Within DFT (PBEsol), a nearest-neighbor H_i–Bi_Ge pair in diamond-cubic Ge (C_3v configuration in the 0 charge state, lattice constants fixed at measured values) (remark: the cell may be too small) is found to have a H–Ge bond length at the defect (64-site supercell, single k-point) of 1.604 angstrom.